First-principles data

HSE03 gives a (001)-oriented PdNi₂B surface (space group #63) (d_slab = 13.3 Å) a mean density of states in a window of roughly ±0.2 eV centred on E_F of 0.396 states/eV per atom.
SCAN+rVV10 gives CoNi₅Ga₂ (space group #139) a net magnetization of 0.4 μB/atom.
HSE predicts that a neutral Ta vacancy in ZrTaIr6 (space group P4/mmm) (32-atom cell, from the pure elements) (remark: doubtful: it includes the strain energy of another functional's geometry) has a formation enthalpy of 7.2 eV.
PET-OMat-S (machine-learned potential) gives Sc₂SiSe (space group #166) an atomic volume of 21 A^3/atom.